Crystal; Symmetry; Method; Remark; Result
Zn2Sn2SbAs3; C2; r2SCAN + spin-orbit coupling; The undoped crystal's own electrons and holes change the coefficient by 10 μV/K or more up to 10¹⁸ per cm³ at 300 K, up to 10¹⁹ at 600 K and up to 10¹⁹ at 900 K, and the second set's often at heavier doping and lower temperature too. Those values, of which some even have their sign reversed, hang on the gap, and on giving electrons and holes the same relaxation time. r2SCAN usually makes a gap too narrow. HSE06 gives these bands a gap of 0.46 eV; "undoped conductivity σ divided by scattering time τ at room temperature 0.098 ×10¹⁸ per Ω m s; undoped conductivity σ divided by scattering time τ at 600 K 0.54 ×10¹⁸ per Ω m s; undoped conductivity σ divided by scattering time τ at 900 K 1.3 ×10¹⁸ per Ω m s"
TlBi2; P6/mmm; PBEsol + spin-orbit coupling; -; median phonon energy weighted by contribution to the resistivity at 77 K 4.2 meV